gallium(III) arsenate (GaAsO4) (C222_1, no. 20) | HSE06 hybrid DFT | least vertical distance from the electrons' band to the next, near its edge, in HSE06, up to 5 eV: 2.70 eV
Ti2SnO6 (P-31m, no. 162) | r2SCAN meta-GGA | formation energy: -2.8 eV/atom
Co3Si (P6_3/mmc, no. 194) | r2SCAN meta-GGA | volume: 11 Å³/atom
CuCdAlTe3 (C222_1, no. 20) | r2SCAN+rVV10 | bulk modulus: 52 GPa
Zn2TiO4 (Imma), interstitial Cu | r2SCAN, against HSE06's band edges | defect's donor level, below the conduction-band bottom: 0.37 eV | defect's deepest level, from the nearer band edge: 1.09 eV
Sr3Ga4O9 (R32) | r2SCAN meta-GGA | density: 5.96 g/cm³ | energy above competing phases: 154 meV/atom | cohesive energy: 5.04 eV/atom
Sr7Cu16NbO24 (P1, no. 1) | r2SCAN+U | bulk modulus: 85 GPa
dipalladium silicide (Pd2Si) (I4/mmm, no. 139), (213) face | r2SCAN meta-GGA | surface energy: 1.2 J/m2